First-principles data

Calculations on trigonal I1 Ni1 O6 Rb1 (P312) (pressurized to 3 GPa) with r2SCAN yield an E_onset (α = 10 μm⁻¹) of 2.005 eV, a R at 589 nm of 28.75 %, a RI at 589 nm of 3.115, an absorption index k at 589 nm of 0.745, a RI at 193 nm of 1.289 and an absorption index k at 193 nm of 0.641. Calculations on trigonal Al2 Lu1 O6 Y1 (P-3m1) (uniaxial strain ε = +1% along [1-100]) with r2SCAN yield a directionally averaged hole effective mass (harmonic mean) of 1.267 m₀, a total energy per atom referenced to zero strain of 0.576 meV atom⁻¹ and a longitudinal stress in uniaxial tension (+) or compression (−) of 1.857 GPa. With PBEsol, we obtain for Ta2Pd4Hg3 (C2/m) a calculated density of 15.32 g/cm3, an average nearest-neighbor distance of 2.783 Å, a lattice parameter a of 8.891 Å, a cell parameter along the b axis of 3.997 Å, a lattice constant c of 8.855 Å and a ∠(a, c) of the conventional cell of 106.9 °. With r2SCAN, we obtain for monoclinic Al1 Ga1 In2 S4 (C2) a V/N of 24.7 Å^3/atom. With HSE06+D3, we obtain for C10H14O4Pt (P-1) a calculated band-gap energy of 3.62 eV. Calculations on orthorhombic Al4 Cu1 Ni3 (Pmmm) with PET-OMat-S (machine-learned potential) yield a Hill shear modulus of 66.93 GPa, a Hill-averaged Young's modulus of 174.4 GPa, a Poisson's ratio (Voigt–Reuss–Hill average) of 0.303, a polycrystalline P-wave velocity of 6.346 km/s, a speed of sound (shear waves, polycrystal) of 3.375 km/s and an elastic-constant Debye temperature T_D of 486.7 K. With r2SCAN, we obtain for orthorhombic Ag5 Cu1 (Cmmm) (+1.5% biaxial strain parallel to (001)) (remark: doubtful: the k-mesh, or the interpolation on it, may be too coarse) an electronic DOS in a window of about ±0.2 eV centered on the Fermi energy of 0.273 states/eV per atom. Calculations on rhombohedral Ba1 I1 Sb1 Sr1 (R3m) with PBEsol (remark: without LO-TO splitting) yield a highest optical phonon frequency at Γ of 125 cm-1. With PBEsol, we obtain for Nb2Co3Al3 (P4mm) an electronic DOS in a window of about ±0.2 eV centered on the Fermi energy of 0.709 states/eV per atom. With HSE06, we obtain for Ti5Si3 (P63/mcm) an electronic DOS in a window of about ±0.4 eV centered on the Fermi energy of 0.396 states/eV per atom. Calculations on tetragonal Fe1 Ir3 Ta4 (I4/mmm) with PBEsol yield a compression modulus of 284 GPa. With r2SCAN, we obtain for rock-salt CeN a lattice parameter a of 5.036 Å, a calculated density of 8.016 g/cm3, an average nearest-neighbor distance of 2.518 Å, a minimum first-shell coordination distance d_min of N of 2.518 Å and a longest N bond length in the first coordination shell of 2.518 Å. Experiment gives it a = 5.019 Å (NaCl type, 298 K) and a density of 7.89 g/cm³ (cubic, 298 K).